First-principles data

* TlBiSnO6 in P312: r²SCAN ΔH_f -1.12 eV/atom
* Ce2ReOs3 in P63/mmc: r²SCAN ΔH_f -0.23 eV/atom